Mn-Au-Zn compound Mn3AuZn2 (space group No. 164) by SevenNet-l3i5 (machine-learned potential) => shear modulus (Hill average) 26.47 GPa, Young's modulus (Hill average) 73.53 GPa, elastic constant C11 169.2 GPa, elastic constant C12 89.83 GPa, elastic constant C13 69.11 GPa, elastic constant C33 200.0 GPa
ZrSrO2Br2 (space group No. 99) by PET-OMat-S+D3(BJ) (machine-learned potential) => volume 20.2 Å³/atom